ωB97M-V/C-PCM//B3LYP-D4 predicts that aqueous Si–O scission in a SiF$_3$-OSi(OH)$_3$ cluster used to model SiO$_2$ (H2O as the attacking species, F⁻ as the assisting anion) (1 M etchant, 3 more waters treated explicitly, associative channel) (remark: this method missed its lab check) has a free energy of activation ΔG$_{act}$ (25 °C, max. rise from reactants or any prior minimum, even off-path) of 69.0 kJ/mol and a log10 of the reaction rate per bond in 1/s from the Eyring equation at 25 °C with 1 M etchant of 0.7.
LC-ωPBE-D3(BJ)/SMD//B3LYP-D4 predicts that Si-O scission by H$_3$PO$_4$(aq) in Si(OH)$_3$-OTi(OH)$_3$ (Ti silicate cluster) (1 M etchant, 3 more waters treated explicitly, associative channel) (remark: this method missed its lab check; a lower path may exist; the metal has fewer neighbors than in many solids, so may react far more easily than its film; the metal may hold too few waters; forms with a further bridge, which can be much lower, were left out) has a ΔG‡ at 25 °C (maximum rise in G from the reactants or any prior minimum) of 72.3 kJ/mol and a log10 of the reaction rate per bond in 1/s from the Eyring equation at 25 °C with 1 M etchant of 0.1.
ωB97M-V/SMD//B3LYP-D4 predicts that Si–F bond cleavage in SiF$_3$-F by H$_3$PO$_4$ in aqueous solution (3 additional explicit waters, etchant concentration 1 mol/L, associative mechanism, alternative to the lowest-energy path located) (remark: this method missed its lab check) has a ΔG‡ at 25 °C (maximum rise in G from the reactants or any prior minimum) of 66.0 kJ/mol.
LC-ωPBE-D3(BJ)/SMD//B3LYP-D4 predicts that Si–C bond cleavage by aqueous F⁻ in the low-k organosilicate cluster model SiF$_3$-CH$_3$ (1 M etchant, 3 more waters treated explicitly, associative channel) (remark: this method missed its lab check) has a free energy of activation ΔG$_{act}$ (25 °C, max. rise from reactants or any prior minimum, even off-path) of 128.9 kJ/mol and a log10 of the reaction rate per bond in 1/s from the Eyring equation at 25 °C with 1 M etchant of -9.8.
ωB97M-V/C-PCM//B3LYP-D4 predicts that Si–O hydrolysis (cluster: SiF$_3$-OSiH$_3$, model for: SiO$_2$, reagent and solvent: water) (extra explicit H2O: 3, medium: pure water, mechanism: associative) (remark: this method missed its lab check) has a ΔG‡ at 25 °C (maximum rise in G from the reactants or any prior minimum) of 34.5 kJ/mol and a log10 of the Eyring rate constant per bond (s⁻¹) in pure water at 25 °C of 6.7.
r²SCAN-D4/SMD//B3LYP-D4 gives the Si–Si bond-breaking reaction of Si(SiH$_3$)$_2$(OH)-SiH$_3$, a cluster model for silicon, with HF plus HCl in water (3 additional explicit water molecules, 1 M preassociated etchant, direct pathway without an adduct, not the lowest pathway found) (remark: this method missed its lab check) a ΔG‡ at 25 °C (maximum rise in G from the reactants or any prior minimum) of 128.4 kJ/mol.
LC-ωPBE-D3(BJ)/SMD//B3LYP-D4 gives the cleavage of the Sc–O bond by aqueous F⁻ in the Sc(OH)F(H$_2$O)-OSc(OH)$_2$(H$_2$O) cluster model of Sc$_2$O$_3$ (microsolvated by 3 additional H2O, etchant at 1 M, associative route (new group binds the metal first), not the lowest identified) (remark: this method missed its lab check; the metal has fewer neighbors than in many solids, so may react far more easily than its film; the metal may hold too few waters; ωB97M-V's barriers on metals are below measured ones; forms with a further bridge, which can be much lower, were left out) a ΔG‡ at 25 °C (maximum rise in G from the reactants or any prior minimum) of 49.7 kJ/mol.
ωB97M-V/C-PCM//B3LYP-D4 predicts that hydrolytic Si–N scission mediated by aqueous H$_2$SO$_4$ in a Si(NHSiH$_3$)$_3$-NH$_2$ cluster representing silicon nitride (with 3 extra waters treated explicitly, 1 mol L⁻¹ preassembled etchant, via an associative path other than the lowest path identified) (remark: this method missed its lab check; ωB97M-V's Si-N barriers are far below those from measured etch rates) has a ΔG‡ at 25 °C (maximum rise in G from the reactants or any prior minimum) of 60.3 kJ/mol.
ωB97M-V/C-PCM//B3LYP-D4 predicts that the aqueous cleavage of the Sn-O bond of Sn(OH)3-OZn(OH)(H2O)2 (a cluster model of an oxide of In, Ga, Zn or Sn, such as IGZO or ITO) by OH⁻ (with 3 extra water molecules treated explicitly, 1 mol L⁻¹ etchant, via hydrolysis) (remark: this method missed its lab check; the metal has fewer neighbors than in many solids, so may react far more easily than its film; the metal may hold too few waters; ωB97M-V's barriers on metals are below measured ones; forms with a further bridge, which can be much lower, were left out) has a ΔG‡ at 25 °C (maximum rise in G from the reactants or any prior minimum) of 52.8 kJ/mol and a log10 of the reaction rate per bond in 1/s from the Eyring equation at 25 °C with 1 M etchant of 3.5.
ωB97M-V/C-PCM//B3LYP-D4 gives the aqueous cleavage of the Si-C bond of Si(OH)3-CH2SiH3 (a cluster model of SiC or SiCO) by two HF (3 further explicit waters, etchant at 1 mol/L, its parts already together, associative path) (remark: this method missed its lab check) a ΔG‡ at 25 °C (maximum rise in G from the reactants or any prior minimum) of 171.7 kJ/mol and a log₁₀(k$_{TST}$/s⁻¹) per bond (25 °C, [preassociated etchant] = 1 M) of -17.3.
r²SCAN-D4/SMD//B3LYP-D4 predicts that the aqueous reaction of H$_2$O$_2$ with Ge(GeH$_3$)$_2$(OH)-GeH$_3$ (a model cluster for germanium) that oxidizes the Ge–Ge bond (concerted oxidation with 3 additional explicit waters, etchant concentration 1 mol L⁻¹) (remark: this method missed its lab check; B3LYP-D4 and ωB97M-V disagree, so the saddle may be misplaced; ωB97M-V's barriers for Ge and SiGe are far above those from measured etch rates) has a ΔG‡ at 25 °C (maximum rise in G from the reactants or any prior minimum) of 89.8 kJ/mol and a log10 of the reaction rate per bond in 1/s from the Eyring equation at 25 °C with 1 M etchant of -2.9.
r²SCAN-D4/SMD//B3LYP-D4 gives the aqueous SiH(SiH$_3$)$_2$–Br + H$_3$O⁺ acid hydrolysis reaction (Si–Br cleavage, cluster model of Si following a halogen etch) (1 M etchant, 3 more waters treated explicitly, associative channel) (remark: this method missed its lab check; probably too high, as the hydronium must stay beside the bond) a ΔG‡ at 25 °C (maximum rise in G from the reactants or any prior minimum) of 55.9 kJ/mol and a log10 of the reaction rate per bond in 1/s from the Eyring equation at 25 °C with 1 M etchant of 3.0.
ωB97M-V/SMD//B3LYP-D4 predicts that SiF$_3$–CH$_3$ + H$_3$O⁺(aq) (Si–C acid hydrolysis, low-k OSG cluster model) (1 M etchant, 3 more waters treated explicitly, associative channel) (remark: this method missed its lab check; probably too high, as the hydronium must stay beside the bond) has a ΔG‡ at 25 °C (maximum rise in G from the reactants or any prior minimum) of 185.1 kJ/mol, a log10 of the reaction rate per bond in 1/s from the Eyring equation at 25 °C with 1 M etchant of -19.6 and a decimal logarithm of the second-order Eyring rate coefficient per bond in dm³ mol⁻¹ s⁻¹ at 25 °C and infinite dilution of -19.6.
r²SCAN-D4/SMD//B3LYP-D4 gives the aqueous oxidation of the Ge-S bond of GeH2(OH)-SGeH3 (a cluster model of GeS2) by Br2 (3 further explicit waters, etchant at 1 mol/L, an alternative to the lowest path found, multistep oxidation) (remark: this method missed its lab check; rough, as a constrained structure stands in for a saddle; the vibrations don't confirm a saddle) a ΔG‡ at 25 °C (maximum rise in G from the reactants or any prior minimum) of 32.7 kJ/mol.
ωB97M-V/C-PCM//B3LYP-D4 gives aqueous acidic Si–N hydrolysis in a silicon nitride cluster model (ring Si(NH$_2$)$_2$NH(SiH$_2$NH), site Si(NH$_2$)$_2$-NH, acid H$_3$O⁺) (1 M etchant, 3 more waters treated explicitly, associative channel) (remark: this method missed its lab check; probably overstates the barrier, as another protonated group would leave first; ωB97M-V's Si-N barriers are far below those from measured etch rates) a ΔG‡ at 25 °C (maximum rise in G from the reactants or any prior minimum) of 21.2 kJ/mol and a log10 of the reaction rate per bond in 1/s from the Eyring equation at 25 °C with 1 M etchant of 9.1.
PBE0-D3(BJ)/SMD//B3LYP-D4 predicts that the aqueous-phase hydrolysis of the Ga-N linkage by H$_3$O⁺ in the Ga(OH)$_2$(H$_2$O)-NHGa(OH)$_2$(H$_2$O) cluster representing GaN (with 3 extra water molecules treated explicitly, 1 mol L⁻¹ etchant, via hydrolysis) (remark: this method missed its lab check; the metal has fewer neighbors than in many solids, so may react far more easily than its film; the metal may hold too few waters; ωB97M-V's barriers on metals are below measured ones; forms with a further bridge, which can be much lower, were left out) has a ΔG‡ at 25 °C (maximum rise in G from the reactants or any prior minimum) of 60.1 kJ/mol and a log10 of the reaction rate per bond in 1/s from the Eyring equation at 25 °C with 1 M etchant of 2.3.